First-principles data

formula	system	functional	remark	result
low-density a-InGaZnO₄ (ρ = 4.75 g/cm³)	In atom (neighbours O at 2.07, 2.15 and 2.23 Å; nearest metal Zn at 3.19 Å; 2.91 Å from the defect) with the most spin in its sphere at an O vacancy holding one H (charge 0; as H on metal; the missing O was bonded to 2 In, 1 Ga and 1 Zn; nearest metals Zn at 2.0 Å, Ga at 2.2 Å, In at 2.6 Å, In at 2.9 Å and Ga at 3.2 Å)	HSE06 on r2SCAN geometries	a learned potential made the glass; this form is never the stable one in HSE06	s contribution to the local spin moment in the PAW sphere 0.252 electrons; p-projected spin density integrated over the atomic PAW sphere 0.084 electrons; on-site d spin population (PAW sphere) 0.004 electrons
amorphous-phase Ga₂O₃	H atom (neighbours Ga at 1.75 Å (which has 4 O); nearest O at 2.03 and 2.21 Å) at interstitial H (charge 0; as H on metal; nearest metals Ga at 1.8 Å, Ga at 2.2 Å, Ga at 2.6 Å, Ga at 2.8 Å and Ga at 3.4 Å)	LAK on r2SCAN geometries	a learned potential made the glass; this form is never the stable one in HSE06	s contribution to the local spin moment in the PAW sphere 0.245 electrons
a-InGaZnO (In:Ga:Zn = 4:1:1)	Ga atom (neighbours O at 1.80, 1.86 and 1.87 Å; nearest metal Zn at 3.00 Å; 2.33 Å from the defect) with the most spin in its sphere at an O vacancy holding one H (charge 0; as H on metal; the missing O was bonded to 2 In, 1 Ga and 1 Zn; nearest metals Zn at 2.0 Å, In at 2.3 Å, In at 2.3 Å, Ga at 2.3 Å and Ga at 3.3 Å)	HSE06 on r2SCAN geometries	a learned potential made the glass; it may ionize in a larger cell; this form is never the stable one in HSE06	s contribution to the local spin moment in the PAW sphere 0.053 electrons; p-projected spin density integrated over the atomic PAW sphere 0.067 electrons; on-site d spin population (PAW sphere) 0.013 electrons
a-InGaZnO (In:Ga:Zn = 1:4:1)	In atom (neighbours O at 2.05, 2.05, 2.16, 2.19, 2.20 and 2.56 Å; nearest metal Ga at 3.02 Å; 4.53 Å from the defect) at an O vacancy (charge +1; the missing O was bonded to 2 Ga; nearest metals Ga at 1.9 Å, Ga at 2.4 Å, Zn at 2.7 Å, Ga at 2.9 Å and Zn at 3.0 Å)	HSE06 on r2SCAN geometries	a learned potential made the glass; this form is never the stable one in HSE06	s contribution to the local spin moment in the PAW sphere 0.004 electrons; p-projected spin density integrated over the atomic PAW sphere 0.000 electrons; on-site d spin population (PAW sphere) 0.001 electrons
amorphous In-Ga-Zn oxide (In:Ga:Zn = 1:1:2)	In atom (neighbours O at 2.11, 2.12, 2.17, 2.24 and 2.31 Å; nearest metal In at 3.27 Å; 2.46 Å from the defect) at an O vacancy (charge +1; the missing O was bonded to 2 In and 2 Zn; nearest metals Zn at 1.9 Å, In at 2.0 Å, In at 2.5 Å, Zn at 3.0 Å and Ga at 3.4 Å)	r2SCAN	a learned potential made the glass; this form is never the stable one in HSE06	s contribution to the local spin moment in the PAW sphere 0.005 electrons; p-projected spin density integrated over the atomic PAW sphere 0.005 electrons; on-site d spin population (PAW sphere) 0.003 electrons
a-InGaZnO (In:Ga:Zn = 2:3:1)	In atom (neighbours O at 2.09, 2.12, 2.19 and 2.39 Å; nearest metal Zn at 2.77 Å; 1.88 Å from the defect) with the most spin in its sphere at an O vacancy (charge +1; the missing O was bonded to 2 In, 1 Ga and 1 Zn; nearest metals Zn at 1.6 Å, In at 1.9 Å, In at 2.4 Å, Ga at 2.6 Å and Ga at 3.7 Å)	LAK on r2SCAN geometries	a learned potential made the glass; it may ionize in a larger cell; this form is never the stable one in HSE06	s contribution to the local spin moment in the PAW sphere 0.184 electrons; p-projected spin density integrated over the atomic PAW sphere 0.087 electrons; on-site d spin population (PAW sphere) -0.002 electrons
amorphous Ga-Zn oxide (Ga:Zn = 1:5)	O atom (neighbours Ga at 1.84 Å (which has 3 O), Zn at 1.95 Å (4 O), Zn at 1.96 Å (4 O); 2.88 Å from the defect) at an O vacancy (charge +1; the missing O was bonded to 1 Ga and 2 Zn; nearest metals Ga at 1.8 Å, Zn at 2.0 Å, Zn at 2.7 Å, Zn at 2.8 Å and Zn at 2.8 Å)	HSE06 on r2SCAN geometries	a learned potential made the glass; this form is never the stable one in HSE06	s contribution to the local spin moment in the PAW sphere 0.005 electrons; p-projected spin density integrated over the atomic PAW sphere 0.067 electrons
a-Ga-Zn-O (cation ratio Ga:Zn = 1:2)	O atom (neighbours Ga at 1.86 Å (which has 4 O), Zn at 1.92 Å (4 O), Zn at 2.15 Å (4 O), Zn at 2.27 Å (4 O); 2.61 Å from the defect) at an O vacancy (charge +1; the missing O was bonded to 4 Zn; nearest metals Zn at 1.7 Å, Zn at 2.1 Å, Zn at 2.1 Å, Zn at 2.6 Å and Zn at 3.2 Å)	r2SCAN	a learned potential made the glass; this form is never the stable one in HSE06	s contribution to the local spin moment in the PAW sphere 0.010 electrons; p-projected spin density integrated over the atomic PAW sphere 0.035 electrons
amorphous In-Zn oxide (In:Zn = 1:5)	In atom (neighbours O at 2.07, 2.10, 2.12, 2.21 and 2.27 Å; nearest metal Zn at 2.98 Å; 4.36 Å from the defect) at interstitial H (charge 0; as H on metal; nearest metals Zn at 1.7 Å, Zn at 1.8 Å, Zn at 2.9 Å, Zn at 3.2 Å and Zn at 3.2 Å)	r2SCAN	a learned potential made the glass; this form is never the stable one in HSE06	s contribution to the local spin moment in the PAW sphere -0.001 electrons; p-projected spin density integrated over the atomic PAW sphere 0.000 electrons; on-site d spin population (PAW sphere) 0.001 electrons
a-In-Zn-O (cation ratio In:Zn = 1:2)	Zn atom (neighbours O at 1.90, 1.96 and 1.99 Å; nearest metal Zn at 2.79 Å; 1.69 Å from the defect) at an O vacancy (charge +1; the missing O was bonded to 1 In and 3 Zn; nearest metals Zn at 1.7 Å, In at 1.8 Å, Zn at 2.2 Å, Zn at 2.7 Å and In at 3.2 Å)	HSE06 on r2SCAN geometries	a learned potential made the glass; it may ionize in a larger cell; this form is never the stable one in HSE06	s contribution to the local spin moment in the PAW sphere 0.047 electrons; p-projected spin density integrated over the atomic PAW sphere 0.044 electrons; on-site d spin population (PAW sphere) 0.007 electrons
a-In-Zn-O (cation ratio In:Zn = 1:3)	O atom (neighbours Zn at 1.91 Å (which has 4 O), Zn at 1.98 Å (4 O), Zn at 1.99 Å (5 O), Zn at 2.05 Å (5 O); 3.42 Å from the defect) at an O vacancy (charge +1; the missing O was bonded to 1 In and 3 Zn; nearest metals Zn at 1.9 Å, Zn at 1.9 Å, Zn at 2.5 Å, In at 2.6 Å and In at 3.3 Å)	LAK on r2SCAN geometries	a learned potential made the glass; it may ionize in a larger cell; this form is never the stable one in HSE06	s contribution to the local spin moment in the PAW sphere 0.004 electrons; p-projected spin density integrated over the atomic PAW sphere 0.033 electrons
amorphous In-Ga oxide (In:Ga = 1:1)	O atom (neighbours Ga at 1.87 Å (which has 4 O), In at 2.19 Å (5 O), In at 2.26 Å (4 O), In at 2.65 Å (6 O); 3.09 Å from the defect) at an O vacancy (charge +1; the missing O was bonded to 2 In and 1 Ga; nearest metals Ga at 1.7 Å, In at 1.9 Å, In at 2.7 Å, Ga at 3.1 Å and Ga at 3.3 Å)	r2SCAN	a learned potential made the glass; this form is never the stable one in HSE06	s contribution to the local spin moment in the PAW sphere 0.007 electrons; p-projected spin density integrated over the atomic PAW sphere 0.090 electrons